Computed values

[RPBE on r²SCAN+rVV10 geometries] short-circuited Ru(0001)/Hf₀.₅Zr₀.₅O₂(111)/Ru(0001) capacitor with a polar Pca2_1 film, 6 cation planes thick, ordered alloy, hcp Ru strained to fit the film, abrupt single-domain model, polarization counted from cubic fluorite, with 1/2 O removed for each outermost cation at its top interface (remark: not checked against measurements; such voltages were far off in lab checks, mostly with the wrong sign): built-in potential difference at zero D field (electron SBH, top minus bottom) = -0.24 V
[PBEsol on r²SCAN+rVV10 geometries] a shorted capacitor of polar (Pca21) Hf0.5Zr0.5O2 (001) between Ti-ended TiN(111) electrodes, 8 cation planes thick, ordered alloy, rock-salt TiN strained to fit the film, abrupt single-domain model, polarization counted from cubic fluorite, with 1 O removed for each outermost cation at its top interface (remark: not checked against measurements; a band edge is near the Fermi level in r2SCAN+rVV10, so carriers may spill into the film; such voltages were far off in lab checks, mostly with the wrong sign): built-in potential difference at zero D field (electron SBH, top minus bottom) = -0.02 V
[TASK on r²SCAN+rVV10 geometries] short-circuited Mo(110)/Hf₀.₅Zr₀.₅O₂(001)/Mo(110) capacitor with a polar Pca2_1 film, 8 cation planes thick, ordered alloy, bcc Mo strained to fit the film, abrupt single-domain model, polarization counted from cubic fluorite, with 1 O added for each outermost cation at its top interface (remark: not checked against measurements; such voltages were far off in lab checks, mostly with the wrong sign): built-in potential difference at zero D field (electron SBH, top minus bottom) = 0.35 V
[PBEsol on r²SCAN+rVV10 geometries] shorted PbTiO₃ FeCAP (P4mm phase, (001) orientation) with RuO₂-terminated SrRuO₃(001) on both sides, 17 cation planes thick, ending in PbO, cubic perovskite SrRuO3 strained to fit the film, abrupt single-domain model, with Ba in place of all the outermost cations at its top interface (remark: not checked against measurements; carriers spilled into the film in r2SCAN+rVV10, so barriers and fields reflect a pinned band edge, not the interface; sensitive to spin; a band edge is near the Fermi level in r2SCAN+rVV10, so carriers may spill into the film; such voltages were far off in lab checks, mostly with the wrong sign): built-in potential difference at zero D field (electron SBH, top minus bottom) = -0.04 V
[r²SCAN+rVV10] wurtzite-phase Al₀.₆₇Sc₀.₃₃N(0001) layer between two aluminum (111) contacts held at the same potential, 8 cation planes thick, ordered alloy with zigzag chains of the rarer cation, fcc Al strained to fit the film, abrupt single-domain model, with 1/3 O added for each outermost cation at its top interface (remark: not checked against measurements; an electrode reconstructed; such voltages were far off in lab checks, mostly with the wrong sign): built-in potential difference at zero D field (electron SBH, top minus bottom) = 0.40 V
[LDA on r²SCAN+rVV10 geometries] short-circuited W(110)/Hf₀.₅Zr₀.₅O₂(001)/W(110) capacitor with a polar Pca2_1 film, 8 cation layers thick, ordered alloy, bcc W strained to match the film, abrupt single-domain model, polarization referenced to cubic fluorite, 1/2 H added per outermost cation at the top interface (remark: not checked against measurements; such voltages were far off in lab checks, mostly with the wrong sign): built-in potential difference at zero D field (electron SBH, top minus bottom) = 0.04 V
[LDA on r²SCAN+rVV10 geometries] T-phase (P4mm) PbTiO₃ (001) layer between two grounded Pt (001) contacts, 17 cation planes thick, ending in PbO, fcc Pt strained to fit the film, abrupt single-domain model, with Sr in place of all the outermost cations at its top interface (remark: not checked against measurements; carriers spilled into the film in r2SCAN+rVV10, so barriers and fields reflect a pinned band edge, not the interface; such voltages were far off in lab checks, mostly with the wrong sign): built-in potential difference at zero D field (electron SBH, top minus bottom) = -0.42 V
[RPBE on r²SCAN+rVV10 geometries] wurtzite-phase Al₀.₆₇Sc₀.₃₃N(0001) layer between two platinum (111) contacts held at the same potential, 8 cation planes thick, ordered alloy with zigzag chains of the rarer cation, fcc Pt strained to fit the film, abrupt single-domain model, with Si in place of all the outermost cations at its top interface (remark: not checked against measurements; an electrode reconstructed; such voltages were far off in lab checks, mostly with the wrong sign): built-in potential difference at zero D field (electron SBH, top minus bottom) = 0.17 V
[r²SCAN+rVV10] a shorted capacitor of tetragonal (P4mm) PbTiO3 (001) between V(001) electrodes, 16 cation planes thick, ending in TiO2 below and PbO above, bcc V strained to fit the film, abrupt single-domain model (remark: not checked against measurements; the electrode is strained by up to 7.9%; carriers spilled into the film in r2SCAN+rVV10, so barriers and fields reflect a pinned band edge, not the interface; sensitive to the k-mesh; such voltages were far off in lab checks, mostly with the wrong sign): built-in potential difference at zero D field (electron SBH, top minus bottom) = 0.19 V